Calculated properties

1. bimolecular gas-phase abstraction step F + SiH3N(CH3)2 → SiH3N(CH2)(CH3) + HF: ωB97X-D3(BJ) reaction entropy ΔSr (298 K, 1 bar) 26.9 J/(mol K), change in zero-point energy on reaction -12.2 kJ/mol
2. gas-phase reaction Mo(cyclo[CH2CHCHCHCHCHCH])(CO)2 + Si(NH2)(OSiH3)3 → MoH(NHSi(OSiH3)3)(cyclo[CH2CHCHCHCHCHCH])(CO)2, second reactant: a molecular model of an amino group on oxide; surface modeled: silicon oxynitride: ωB97X-D3(BJ) (remark: a species has a lower, rearranged form; the path may end in a higher isomer of the product) reaction entropy ΔSr (298 K, 1 bar) -223.8 J/(mol K), change in zero-point energy on reaction -0.6 kJ/mol
3. protonolysis reaction SiH2Cl2(g) + CH3SH(g) → SiHCl2SCH3(g) + H2(g): ωB97X-D3(BJ) reaction entropy ΔSr (298 K, 1 bar) -43.1 J/(mol K), change in zero-point energy on reaction -12.1 kJ/mol
4. gas-phase ligand exchange MoH2(EtCp)2 + SiH2Cl2 → MoH(EtCp)2Cl + SiH3Cl: ωB97X-D3(BJ) reaction entropy ΔSr (298 K, 1 bar) -9.4 J/(mol K), change in zero-point energy on reaction 0.8 kJ/mol
5. the gas-phase oxidative addition Cu(acac) + N2H4 → Cu(acac)(NH2)2, acac: acetylacetonate: ωB97X-D3(BJ) reaction entropy ΔSr (298 K, 1 bar) -170.1 J/(mol K), change in zero-point energy on reaction 0.7 kJ/mol
6. gas-phase abstraction Ir(acac)(cod) + CH3 → Ir(CH3C(O)CHC(CH2)O)(cod) + CH4, acac: acetylacetonate, cod: 1,5-cyclooctadiene: ωB97X-D3(BJ) reaction entropy ΔSr (298 K, 1 bar) -7.0 J/(mol K), change in zero-point energy on reaction 4.9 kJ/mol
7. gas-phase ligand exchange Ir(acac)(cod) + Al(CH3)3 → Ir(CH3)(cod) + Al(acac)(CH3)2, acac: acetylacetonate, cod: 1,5-cyclooctadiene: ωB97X-D3(BJ) reaction entropy ΔSr (298 K, 1 bar) 12.5 J/(mol K), change in zero-point energy on reaction 0.5 kJ/mol
8. the gas-phase insertion VCl4 + SiCl2 → V(SiCl3)Cl3: ωB97X-D3(BJ) reaction entropy ΔSr (298 K, 1 bar) -164.3 J/(mol K), change in zero-point energy on reaction 5.1 kJ/mol
9. the gas-phase protolysis Mo(NH2)Cl3 + NH3 → Mo(NH2)2Cl2 + HCl: ωB97X-D3(BJ) reaction entropy ΔSr (298 K, 1 bar) -7.6 J/(mol K), change in zero-point energy on reaction -8.5 kJ/mol
10. gas-phase ligand exchange Ru(acac)2(CO)2 + Al(CH3)3 → Ru(acac)(CH3)(CO)2 + Al(acac)(CH3)2, acac: acetylacetonate: ωB97X-D3(BJ) reaction entropy ΔSr (298 K, 1 bar) 7.8 J/(mol K), change in zero-point energy on reaction 6.0 kJ/mol
11. the gas-phase ligand exchange SnCl4 + Ga(CH3)3 → Sn(CH3)Cl3 + Ga(CH3)2Cl: ωB97X-D3(BJ) reaction entropy ΔSr (298 K, 1 bar) 16.2 J/(mol K), change in zero-point energy on reaction 3.9 kJ/mol
12. vapor-phase GeH2 insertion into a bond of WOCl4 producing WO(GeH2Cl)Cl3: ωB97X-D3(BJ) reaction entropy ΔSr (298 K, 1 bar) -144.0 J/(mol K), change in zero-point energy on reaction 14.8 kJ/mol
13. the gas-phase insertion B(CH3)3 + SiF2 → CH3B(CH3)SiF2CH3: ωB97X-D3(BJ) reaction entropy ΔSr (298 K, 1 bar) -150.6 J/(mol K), change in zero-point energy on reaction 6.6 kJ/mol
14. gas-phase CH4 activation by Ni(PF3)3 through oxidative addition to yield NiH(CH3)(PF3)3: ωB97X-D3(BJ) (remark: a species has a lower, rearranged form) reaction entropy ΔSr (298 K, 1 bar) -155.8 J/(mol K), change in zero-point energy on reaction 1.1 kJ/mol
15. the gas-phase ligand exchange Nb(CH3)3Cl2 + SiH3N(CH3)2 → Nb(N(CH3)2)(CH3)2Cl2 + SiH3CH3: ωB97X-D3(BJ) reaction entropy ΔSr (298 K, 1 bar) -17.4 J/(mol K), change in zero-point energy on reaction 3.1 kJ/mol
16. the gas-phase ligand exchange MoH(O)2F + SiH4 → MoH2(O)2 + SiH3F: ωB97X-D3(BJ) reaction entropy ΔSr (298 K, 1 bar) 6.2 J/(mol K), change in zero-point energy on reaction 1.7 kJ/mol
17. homogeneous gas reaction in which WHBr4 and SiH4 swap ligands to yield WH2Br3 and SiH3Br: ωB97X-D3(BJ) reaction entropy ΔSr (298 K, 1 bar) 32.1 J/(mol K), change in zero-point energy on reaction 0.7 kJ/mol
18. protonolysis reaction BBr3(g) + (CH3)2NNH2(g) → BBr2NHN(CH3)2(g) + HBr(g): ωB97X-D3(BJ) reaction entropy ΔSr (298 K, 1 bar) -21.9 J/(mol K), change in zero-point energy on reaction -9.4 kJ/mol
19. gas-phase ligand exchange Hf(N(CH3)2)3Cp + Si2H6 → HfH(N(CH3)2)2Cp + CH3N(CH3)SiH2SiH3: ωB97X-D3(BJ) reaction entropy ΔSr (298 K, 1 bar) 24.6 J/(mol K), change in zero-point energy on reaction 1.3 kJ/mol
20. gas-phase ligand exchange CpRu(CO)2Et + SiH(CH3)3 → CpRu(CO)2H + Si(CH2CH3)(CH3)3: ωB97X-D3(BJ) reaction entropy ΔSr (298 K, 1 bar) 12.0 J/(mol K), change in zero-point energy on reaction -1.2 kJ/mol
21. protonolysis reaction WCl4I2(g) + HI(g) → WCl3I3(g) + HCl(g): ωB97X-D3(BJ) reaction entropy ΔSr (298 K, 1 bar) 10.4 J/(mol K), change in zero-point energy on reaction 1.7 kJ/mol
22. the gas-phase oxidative addition TaHCp2 + Cl2 → TaHCp2Cl2: ωB97X-D3(BJ) reaction entropy ΔSr (298 K, 1 bar) -164.0 J/(mol K), change in zero-point energy on reaction 16.4 kJ/mol
23. the gas-phase ligand exchange InF3 + BCl3 → InClF2 + BCl2F: ωB97X-D3(BJ) reaction entropy ΔSr (298 K, 1 bar) 16.1 J/(mol K), change in zero-point energy on reaction 2.4 kJ/mol
24. bimolecular gas-phase abstraction step F + RhH(CO)4 → Rh(CO)4 + HF: ωB97X-D3(BJ) reaction entropy ΔSr (298 K, 1 bar) 21.0 J/(mol K), change in zero-point energy on reaction 0.3 kJ/mol
25. the gas-phase ligand exchange MoO2(acac)2 + Al(CH3)3 → MoO2(acac)(CH3) + Al(acac)(CH3)2, acac: acetylacetonate: ωB97X-D3(BJ) reaction entropy ΔSr (298 K, 1 bar) 6.6 J/(mol K), change in zero-point energy on reaction 5.6 kJ/mol
26. the gas-phase ligand exchange Ta(C2H5)F4 + Zn(C2H5)2 → Ta(C2H5)2F3 + Zn(C2H5)F: ωB97X-D3(BJ) reaction entropy ΔSr (298 K, 1 bar) -3.0 J/(mol K), change in zero-point energy on reaction 0.5 kJ/mol
27. protonolysis reaction Ti(CH3)Cl3 + HN(CH3)2 → Ti(N(CH3)2)Cl3 + CH4 in the gas phase: ωB97X-D3(BJ) reaction entropy ΔSr (298 K, 1 bar) -25.4 J/(mol K), change in zero-point energy on reaction -1.4 kJ/mol
28. gas-phase abstraction Rh(EtCp)(chd) + Br → Rh(cyclo[CH2CHCHCHCHCH])(EtCp) + HBr, chd: 1,3-cyclohexadiene: ωB97X-D3(BJ) reaction entropy ΔSr (298 K, 1 bar) 35.5 J/(mol K), change in zero-point energy on reaction -19.2 kJ/mol
29. gas-phase protolysis NbH3Cp2 + HI → NbH3CpI + CpH: ωB97X-D3(BJ) reaction entropy ΔSr (298 K, 1 bar) 55.4 J/(mol K), change in zero-point energy on reaction 5.8 kJ/mol
30. the gas-phase protolysis Ir(acac)(cod) + (CH3)2NNH2 → Ir(CH3N(CH3)NH)(cod) + Hacac, Hacac: acetylacetone (enol), acac: acetylacetonate, cod: 1,5-cyclooctadiene: ωB97X-D3(BJ) reaction entropy ΔSr (298 K, 1 bar) 12.5 J/(mol K), change in zero-point energy on reaction -3.7 kJ/mol
31. conversion of CrO2Cl2 and SiH3N(CH3)2 into CrO2(N(CH3)2)Cl and SiH3Cl by ligand exchange in the vapor phase: ωB97X-D3(BJ) reaction entropy ΔSr (298 K, 1 bar) -9.4 J/(mol K), change in zero-point energy on reaction 0.0 kJ/mol
32. gas-phase oxidative addition Rh(EtCp)(CO) + HI → RhH(EtCp)I(CO): ωB97X-D3(BJ) reaction entropy ΔSr (298 K, 1 bar) -162.4 J/(mol K), change in zero-point energy on reaction 15.2 kJ/mol